DFT results

NbNi2 (P6_3/mmc, hexagonal), neutral Ni monovacancy (site 2 of 2), 36 atoms per supercell by PBEsol -> DOS near EF (about ±0.4 eV) 1.353 states/eV per atom
UAu2Sn (R-3m), As substituting for Sn, 1 in 8 by PBEsol -> DOS near EF (about ±0.4 eV) 1.745 states/eV per atom, total spin moment per cell 0.000 μB, highest spin magnetic moment among all atomic sites 2.027 μB
VTa2Si2 (P4/mbm, tetragonal) by mBEEF -> DOS near EF (about ±0.4 eV) 0.565 states/eV per atom
Ba3Au4Cu2 (C2/m, monoclinic) by r2SCAN -> DOS near EF (about ±0.4 eV) 0.394 states/eV per atom
Ti8PbSi3N4 (R-3m, rhombohedral) by HSE06 -> DOS near EF (about ±0.4 eV) 0.519 states/eV per atom
Sr2RuPt3Ge4 (P-4m2), Ni substituting for Pt (4-fold site), 1 in 9 by PBEsol (remark: doubtful: it relaxed to a cell whose proportions differ from the given one's by over 8%) -> DOS near EF (about ±0.4 eV) 0.453 states/eV per atom
MnPd6Bi (P4/mmm, tetragonal) by r2SCAN+rVV10 -> DOS near EF (about ±0.4 eV) 0.595 states/eV per atom, spin polarization P close to the Fermi level -1.80 %, highest spin magnetic moment among all atomic sites 4.325 μB
Hf6Zr2CN7 (Pmmm, orthorhombic) by TASK -> DOS near EF (about ±0.4 eV) 0.250 states/eV per atom
CaCuPtGe2 (I-4m2, tetragonal), Hf-for-Ca substitution, 1-in-5 replacement by HSE06 -> DOS near EF (about ±0.4 eV) 0.343 states/eV per atom
NbMo5PtAg (Pmm2), neutral Mo-on-Ag antisite, 32-atom cell by r2SCAN -> DOS near EF (about ±0.4 eV) 0.887 states/eV per atom
Nb2Al (I4/mcm), neutral Nb vacancy, 24-atom cell by HSEsol -> DOS near EF (about ±0.4 eV) 0.538 states/eV per atom
Co3Ni3Si4 (Pmm2, orthorhombic), Pd-for-Ni substitution (next to 2 Co, 3 Ni and 6 Si), 1-in-12 replacement by HSE06 -> DOS near EF (about ±0.4 eV) 0.235 states/eV per atom, spin polarization P close to the Fermi level -1.45 %, total spin moment per cell 17.58 μB, highest spin magnetic moment among all atomic sites 1.896 μB
Sr3Al2SnO9 (P-3m1, trigonal) by PBEsol -> DOS near EF (about ±0.4 eV) 0.582 states/eV per atom
Zr4IrPt (P4/mcc, tetragonal), neutral Pt self-interstitial, 24 atoms per supercell by PBEsol (remark: doubtful: the average over energy may be far from the value at the Fermi level itself, and can even change the other way) -> DOS near EF (about ±0.4 eV) 1.017 states/eV per atom
La2PdCu3Al4 (P-4m2, tetragonal), neutral antisite La on the Cu sublattice (4-fold site), 40 atoms per supercell by PBEsol -> DOS near EF (about ±0.4 eV) 0.621 states/eV per atom
D022 NbAl3, Ge-for-Al substitution (site 2 of 2), 1-in-27 replacement by LDA -> DOS near EF (about ±0.4 eV) 0.189 states/eV per atom
Ba2CaNi3Sn3Ge6 (Fmm2) by rMS-RPBEl -> DOS near EF (about ±0.4 eV) 0.399 states/eV per atom
TaSi2 (P3_212, trigonal), Bi-for-Si substitution, 1-in-18 replacement by HSE06 -> DOS near EF (about ±0.4 eV) 0.244 states/eV per atom
Nb4W2C5 (C2, monoclinic), P-for-C substitution (site 4 of 5), 1-in-15 replacement by r2SCAN -> DOS near EF (about ±0.4 eV) 0.419 states/eV per atom
BaZnGa (P63/mmc) by r2SCAN -> DOS near EF (about ±0.4 eV) 0.789 states/eV per atom
Ta3Cr2Mn (Cmmm, orthorhombic) by mBEEF -> DOS near EF (about ±0.4 eV) 0.822 states/eV per atom
Pd7Cu3 (C2/m, monoclinic), neutral Cu monovacancy (next to 2 Cu and 10 Pd), 30 atoms per supercell by HSE06 -> DOS near EF (about ±0.4 eV) 0.629 states/eV per atom
Zr3SnN (Cmcm, orthorhombic), P-for-N substitution, 1-in-6 replacement by r2SCAN -> DOS near EF (about ±0.4 eV) 0.470 states/eV per atom
Ca3Pt2Ge3 (P2_1/m, monoclinic), neutral Ge monovacancy (9-fold site), 32 atoms per supercell by HSE06 -> DOS near EF (about ±0.4 eV) 0.396 states/eV per atom
Hf3GaN (Cmcm, orthorhombic), neutral H interstitial, 30 atoms per supercell by rMS-RPBEl -> DOS near EF (about ±0.4 eV) 0.477 states/eV per atom
Sc2FeAl4Si2 (I4/mmm, tetragonal), neutral Ar interstitial, 36 atoms per supercell by LDA -> DOS near EF (about ±0.4 eV) 0.425 states/eV per atom
SrCa3Zn (Cm, monoclinic), neutral antisite Zn on the Sr sublattice (12-fold site), 30 atoms per supercell by HSE03 -> DOS near EF (about ±0.4 eV) 0.888 states/eV per atom
Zr3PdNiCuAl3 (P-6, hexagonal) by PBEsol -> DOS near EF (about ±0.4 eV) 0.639 states/eV per atom
CaYZn4 (Immm), neutral Ca vacancy, 24-atom cell by r2SCAN -> DOS near EF (about ±0.4 eV) 0.604 states/eV per atom
SrRh2P2 (I4/mmm, tetragonal) by HSE06 -> DOS near EF (about ±0.4 eV) 0.453 states/eV per atom
ScZr4Se8 (R-3m, rhombohedral), neutral Ar interstitial, 26 atoms per supercell by PBEsol -> DOS near EF (about ±0.4 eV) 0.394 states/eV per atom
NbTaSi3C5 (P3m1, trigonal), N-for-C substitution (site 3 of 5), doped with 20% nitrogen by LDA -> DOS near EF (about ±0.4 eV) 0.312 states/eV per atom